First-principles data

According to r2SCAN+rVV10, the reaction Zr* + 4 F* + 4 Hacac(g) → Zr vacancy + Zr(acac)4(g) + 4 HF(g) at a top Zr atom (originally bonded to 6 F) on β-ZrF4 (100) facet (surface unit cell of 1.54 nm²) (remark: this method missed its lab check on which materials etch) has an overall reaction energy per removed atom of 3.52 eV.
At the RPBE//r2SCAN+rVV10 level, the reaction Al* + 3 F* + CO(g) → Al vacancy + AlF3(CO)(g) at a top Al atom (originally bonded to 4 F and 2 O) on amorphous AlOF (reconstructed surface, 1.39 nm² cell) (remark: not checked against measurements; one site of one small amorphous model) shows an overall reaction energy per removed atom of 2.53 eV.
At the HSE06-D3(BJ)//r2SCAN+rVV10 level, the reaction In* + 3 F* + 3 Al(CH3)3(g) → In vacancy + In(CH3)3(g) + 3 AlF(CH3)2(g) at a top In atom (originally bonded to 3 O and 3 F) on fluorinated bixbyite In2O3(111), with 3.4 F per nm² (1.78 nm² cell) (remark: r2SCAN+rVV10 missed its lab check on which materials etch) shows an overall reaction energy per removed atom of 2.35 eV.
At the RPBE//r2SCAN+rVV10 level, the reaction Al* + 3 F* + PMe3(g) → Al vacancy + AlF3(PMe3)(g) at a top Al atom (originally bonded to 5 F) on α-AlF3(01-12) (CN = 5 site) (surface unit cell of 1.92 nm²) (remark: not checked against measurements) shows an overall reaction energy per removed atom of 1.93 eV.
At the rev-vdW-DF2//r2SCAN+rVV10 level, the etch reaction CuCl2(s) + 2 CH3OH(g) → Cu(OCH3)2(g) + 2 HCl(g) of bulk CuCl2 [C2/m] (remark: only r2SCAN+rVV10 has a lab check's verdict) shows an overall reaction energy per removed atom of 2.78 eV.
At the HSE06-D3(BJ)//r2SCAN+rVV10 level, the etch reaction SnF4(s) + 2 Hacac(g) → SnF2(acac)2(g) + 2 HF(g) of bulk SnF4 [I4/mmm] (remark: only r2SCAN+rVV10 has a lab check's verdict) shows an overall reaction energy per removed atom of 0.81 eV.
According to RPBE//r2SCAN+rVV10, the reaction Ir* + Hacac(g) → Ir(acac)(g) + 0.5 H2(g) at the added Ir atom (originally bonded to 3 Ir) on Ir(111) with a single adatom (surface unit cell of 1.59 nm²) (remark: not checked against measurements; its electronic state is in doubt) has an overall reaction energy per removed atom of 3.15 eV.
At the HSE06-D3(BJ)//r2SCAN+rVV10 level, the reaction Al* + 3 F* + HNMe2(g) → Al vacancy + AlF2(NMe2)(g) + HF(g) at a top Al atom (originally bonded to 2 O and 2 F) on am-Al2O3 with 7.2 F per nm² of surface (surface unit cell of 1.11 nm²) (remark: r2SCAN+rVV10 missed its lab check on which materials etch; one patch of a glass that a learned potential made; the surface is metastable, as it has a lower form) shows an overall reaction energy per removed atom of 4.04 eV.
At the ωB97M-V//r2SCAN+rVV10 level, the reaction Zr* + 4 F* + 4 SiBr4(g) → Zr vacancy + ZrBr4(g) + 4 SiFBr3(g) at a top Zr atom (originally bonded to already come out onto the surface, 6.4 Å from its site, and has 6 F) on fluorinated monoclinic ZrO2(-111), with 18.0 F per nm² (in a rebuilt form of the surface, 1.33 nm² cell) (remark: r2SCAN+rVV10 missed its lab check on which materials etch; the surface has many rebuilt forms, and lower ones may exist; the surface is metastable, as it has a lower form) shows an overall reaction energy per removed atom of 1.24 eV.
According to rev-vdW-DF2//r2SCAN+rVV10, the etch reaction MgCl2(s) + H2(g) → MgHCl(g) + HCl(g) of crystalline MgCl2 [R-3m] (remark: only r2SCAN+rVV10 has a lab check's verdict) has an overall reaction energy per removed atom of 4.16 eV.
According to rev-vdW-DF2//r2SCAN+rVV10, the reaction Hf* + 4 F* + TMEDA(g) → Hf vacancy + HfF4(TMEDA)(g) (TMEDA = tetramethylethylenediamine) at a top Hf atom (originally bonded to 5 F and 1 O) on am-HfO2 with 6.7 F per nm² of surface (surface unit cell of 1.19 nm²) (remark: not checked against measurements; one patch of a glass that a learned potential made; the surface is metastable, as it has a lower form) has an overall reaction energy per removed atom of 1.56 eV.
According to RPBE//r2SCAN+rVV10, the etch reaction Co(s) + 2 Htfac(g) → Co(tfac)2(g) + H2(g) (tfac = trifluoroacetylacetonate) of elemental Co in bulk form [P63/mmc] (remark: only r2SCAN+rVV10 has a lab check's verdict; another spin state is close in energy) has an overall reaction energy per removed atom of 0.78 eV.
According to ωB97M-V//r2SCAN+rVV10, the reaction Zn* + 2 CF3COOH(g) → Zn vacancy holding 2 H + Zn(CF3COO)2(g) at a top Zn atom (originally bonded to 3 O) on bare wz-ZnO(10-10) (surface unit cell of 1.34 nm²) (remark: r2SCAN+rVV10 missed its lab check on which materials etch) has an overall reaction energy per removed atom of -0.35 eV.
According to ωB97M-V//r2SCAN+rVV10, the reaction Ni* + 2 F* + Hacac(g) → Ni vacancy + NiF(acac)(g) + HF(g) at a top Ni atom (originally bonded to 5 F) on (110) NiF2 surface (surface unit cell of 1.20 nm²) (remark: r2SCAN+rVV10 missed its lab check on which materials etch) has an overall reaction energy per removed atom of 4.79 eV.
According to RPBE//r2SCAN+rVV10, the etch reaction NiCl2(s) + 2 pyridine(g) → NiCl2(py)2(g) (py = pyridine) of crystalline NiCl2 [R-3m] (remark: only r2SCAN+rVV10 has a lab check's verdict; a structure isn't fully relaxed; another spin state is close in energy) has an overall reaction energy per removed atom of -0.58 eV.
According to RPBE//r2SCAN+rVV10, the reaction Hf* + 4 F* + Hhfac(g) → Hf vacancy + HfF3(hfac)(g) + HF(g) at a top Hf atom (originally bonded to 6 F) on (100) HfF4 surface (surface unit cell of 1.52 nm²) (remark: r2SCAN+rVV10 missed its lab check on which materials etch) has an overall reaction energy per removed atom of 1.01 eV.
According to r2SCAN+rVV10, the reaction Sc* + 3 F* + 3 Al(CH3)3(g) → Sc vacancy + Sc(CH3)3(g) + 3 AlF(CH3)2(g) at a top Sc atom (originally bonded to 5 F) on ScF3(100) surface at its five-coordinated site (surface unit cell of 1.62 nm²) (remark: this method missed its lab check on which materials etch; the vacancy's form may be peculiar to r2SCAN+rVV10) has an overall reaction energy per removed atom of 7.05 eV.
According to HSE06-D3(BJ)//r2SCAN+rVV10, the reaction Ga* + 3 F* + 3 Hhfac(g) → Ga vacancy + Ga(hfac)3(g) + 3 HF(g) at a top Ga atom (originally bonded to 5 F) on amorphous GaF3 (surface unit cell of 1.39 nm²) (remark: r2SCAN+rVV10 missed its lab check on which materials etch; one site of one small amorphous model) has an overall reaction energy per removed atom of 1.36 eV.
According to rev-vdW-DF2//r2SCAN+rVV10, the etch reaction InF3(s) + TMEDA(g) → InF3(TMEDA)(g) (TMEDA = tetramethylethylenediamine) of crystalline InF3 [R-3c] (remark: only r2SCAN+rVV10 has a lab check's verdict) has an overall reaction energy per removed atom of 0.72 eV.
At the r2SCAN+rVV10 level, the etch reaction ZnF2(s) + 2 HCOOH(g) → Zn(HCOO)2(g) + 2 HF(g) of bulk ZnF2 [P42/mnm] shows an overall reaction energy per removed atom of 2.33 eV.
At the rev-vdW-DF2//r2SCAN+rVV10 level, the reaction Ga* + 3 F* + 2 H(Me2amd)(g) → Ga vacancy + GaF(Me2amd)2(g) + 2 HF(g) (Me2amd = N,N'-dimethylacetamidinate) at a top Ga atom (originally bonded to 3 F and 2 O) on fluorinated β-Ga2O3(010) with 11.6 F/nm² (surface unit cell of 1.37 nm²) (remark: r2SCAN+rVV10 missed its lab check on which materials etch; the surface is metastable, as it has a lower form) shows an overall reaction energy per removed atom of 3.58 eV.
According to rev-vdW-DF2//r2SCAN+rVV10, the reaction Fe* + 2 Cl* + CO(g) → Fe vacancy + FeCl2(CO)(g) at a top Fe atom (originally bonded to 5 Cl) on (10-14) FeCl2 surface (surface unit cell of 1.50 nm²) (remark: not checked against measurements; includes a rearrangement of the surface; its electronic state is in doubt; the vacancy's form may be peculiar to r2SCAN+rVV10) has an overall reaction energy per removed atom of 0.55 eV.
According to rev-vdW-DF2//r2SCAN+rVV10, the reaction Zr* + 4 F* + 4 Hacac(g) → Zr vacancy + Zr(acac)4(g) + 4 HF(g) at a top Zr atom (originally bonded to 6 F) on β-ZrF4 (-111) facet (surface unit cell of 1.80 nm²) (remark: r2SCAN+rVV10 missed its lab check on which materials etch) has an overall reaction energy per removed atom of 2.46 eV.
At the HSE06-D3(BJ)//r2SCAN+rVV10 level, the etch reaction LaCl3(s) + 2 iPrOH(g) → LaCl(OiPr)2(g) + 2 HCl(g) of crystalline LaCl3 [P63/m] (remark: only r2SCAN+rVV10 has a lab check's verdict) shows an overall reaction energy per removed atom of 4.69 eV.
According to RPBE//r2SCAN+rVV10, the reaction Ti* + 4 F* + 2 HCl(g) → Ti vacancy + TiF2Cl2(g) + 2 HF(g) at a top Ti atom (originally bonded to 4 O and 2 F) on fluorinated anatase TiO2(101) with an F coverage of 10.3 nm⁻² (surface unit cell of 1.16 nm²) (remark: r2SCAN+rVV10 missed its lab check on which materials etch) has an overall reaction energy per removed atom of 1.68 eV.
At the r2SCAN+rVV10 level, the reaction Mg* + 2 F* + DME(g) → Mg vacancy + MgF2(DME)(g) (DME = 1,2-dimethoxyethane) at a top Mg atom (originally bonded to 5 F) on (110) MgF2 surface (surface unit cell of 1.58 nm²) (remark: not checked against measurements) shows an overall reaction energy per removed atom of 4.39 eV.
At the rev-vdW-DF2//r2SCAN+rVV10 level, the etch reaction CoCl2(s) + 2 THF(g) → CoCl2(THF)2(g) of crystalline CoCl2 [R-3m] (remark: only r2SCAN+rVV10 has a lab check's verdict) shows an overall reaction energy per removed atom of 0.18 eV.
According to r2SCAN+rVV10, the reaction Zn* + 2 Cl* + CH4(g) → Zn vacancy + ZnCl(CH3)(g) + HCl(g) at a top Zn atom (originally bonded to 4 Cl) on exposed (100) plane of delta-phase ZnCl2 (surface unit cell of 1.82 nm²) (remark: this method missed its lab check on which materials etch) has an overall reaction energy per removed atom of 3.96 eV.
According to r2SCAN+rVV10, the etch reaction YF3(s) + HCOOH(g) → YF2(HCOO)(g) + HF(g) of crystalline YF3 [Pnma] has an overall reaction energy per removed atom of 4.41 eV.
At the RPBE//r2SCAN+rVV10 level, the reaction Ag* + Cl* + SMe2(g) → Ag vacancy + AgCl(SMe2)(g) at a top Ag atom (originally bonded to 4 Cl) on (100) AgCl surface (surface unit cell of 1.81 nm²) (remark: not checked against measurements; the whole slab distorted, so it may not be the real surface) shows an overall reaction energy per removed atom of -0.15 eV.